First-principles data

We ran r2SCAN+rVV10 on the reaction O-H* + MoO2Cl2 → O-MoO2Cl* + HCl at a full inhibitor layer of butyl(dimethylamino)dimethylsilane (bound by SiMe2(nBu)(NMe2) + H* → SiC6H15* + C2H7N; 2.7 per nm²), less one molecule per cell, on amorphous Al2O3 with 7.2 OH per nm² (1.11 nm² cell) (remark: one patch of a glass that a learned potential made; the reference layer relaxed to a lower form; the slab has a lower form) and found that its transition-state H–Cl distance (reacting atoms) is 1.46 Å, its transition-state Mo–O distance (reacting atoms) is 1.93 Å, its transition-state O–H distance (reacting atoms) is 1.32 Å and its transition-state Mo–Cl distance (reacting atoms) is 2.92 Å.
We ran r2SCAN+rVV10 on the reaction O-H* + MoCl5 → O-MoCl4* + HCl at a full inhibitor layer of tris(dimethylamino)(methyl)silane (bound by SiMe(NMe2)3 + H* → SiC5H15N2* + C2H7N; 1.4 per nm²), less one molecule per cell, on amorphous SiO2 with 4.1 OH per nm² (1.45 nm² cell) (remark: one patch of a glass that a learned potential made; the slab has a lower form) and found that its transition-state H–Cl distance (reacting atoms) is 1.32 Å, its transition-state Mo–O distance (reacting atoms) is 1.99 Å, its reacting O-H distance at the transition state, shortest of 3 is 0.99 Å, its longest of 3 reacting O–H distances in the TS geometry is 1.76 Å and its transition-state Mo–Cl distance (reacting atoms) is 3.59 Å.